| compound | theory | remark | log10 of the desorption rate constant in s⁻¹ at 200 °C | log10 of the desorption rate constant in s⁻¹ at 300 °C | log10 of the desorption rate constant in s⁻¹ at 400 °C |
|---|---|---|---|---|---|
| SiH2Br2 adsorbed on Si-terminated tetragonal WSi2(112) | detailed balance with unit sticking on r2SCAN+rVV10//rev-vdW-DF2 | the same calculation in rev-vdW-DF2 missed its lab check on binding energies | 11.8 | 12.5 | 12.9 |
| NH3 adsorbed on Mo(110) | detailed balance with unit sticking on rev-vdW-DF2 | this method missed its lab check on binding energies | 4.3 | 6.2 | 7.5 |
| CoCl2 adsorbate on CoSi2(111), Si-terminated | detailed balance with unit sticking on RPBE//rev-vdW-DF2 | the same calculation in rev-vdW-DF2 missed its lab check on binding energies | -6.9 | -2.7 | 0.2 |
| BH2OC(CF3)(CHC(CF3)(O)) on Ru(0001) | detailed balance with unit sticking on r2SCAN+rVV10//rev-vdW-DF2 | the same calculation in rev-vdW-DF2 missed its lab check on binding energies | -23.3 | -15.8 | -10.7 |